With HSE, we obtain for Y₂Sc₃PuS₆ (C2/m) a calculated bandgap energy of 0.00 eV.
With r²SCAN+U, we obtain for PaZrMoO₆ (P3̄1c) a calculated bandgap energy of 2.57 eV.
With HSE, we obtain for BiNiF₆ (P312) a calculated bandgap energy of 0.23 eV.
Calculations on SrBiPtO₆ (P312) with r²SCAN yield a calculated bandgap energy of 0.00 eV.
Calculations on Rb₃HTe (Pm3̄m) with HSE yield a calculated bandgap energy of 3.56 eV.
With HSE, we obtain for Rb₃PaPu₂Se₆ (C2/m) a calculated bandgap energy of 0.41 eV.
With HSE, we obtain for Tl₂CdMoF₆ (Fm3̄m) a calculated bandgap energy of 0.00 eV.
Calculations on ErY₂In₃Te₆ (C2/m) with HSE (remark: 4f levels left out) yield a calculated bandgap energy of 0.22 eV.
Calculations on Cs₆Fe₃Br₁₄ (P1) with HSE yield a calculated bandgap energy of 1.17 eV.
Calculations on K₂YbI₄ (I4/mmm) with r²SCAN+rVV10 yield a calculated bandgap energy of 0.97 eV.
With HSE, we obtain for C32H34B2N4O4 (P-1) a calculated bandgap energy of 1.65 eV.
With HSE, we obtain for Sr₂Ti₂O₅ (C2/m) a calculated bandgap energy of 0.17 eV.
With HSE, we obtain for Ba₅Bi₂O₁₀ (Cc) a calculated bandgap energy of 2.79 eV.
Calculations on Ho₃Tm₅N₈ (R3̄m) with HSE (remark: 4f levels left out) yield a calculated bandgap energy of 0.96 eV.
With r²SCAN, we obtain for RaTa₆O₁₆ (Amm2) a calculated bandgap energy of 2.69 eV.
Calculations on LaMnPdGe₂ (I4̄m2) with r²SCAN yield a calculated bandgap energy of 0.00 eV.